gaseous Bi(vinyl)3, name: trivinylbismuth by binary-encounter-Bethe (BEB) theory on G0W0 levels//ωB97X-D3(BJ) (remark: not checked against measurements) => electron-impact ionization rate coefficient (Maxwellian electrons, kT = 2 eV) 9.4e-16 m³/s, electron-impact ionization rate coefficient (Maxwellian electrons, kT = 3 eV) 6.5e-15 m³/s, electron-impact ionization rate coefficient (Maxwellian electrons, kT = 5 eV) 3.7e-14 m³/s, electron-impact ionization rate coefficient (Maxwellian electrons, kT = 10 eV) 1.7e-13 m³/s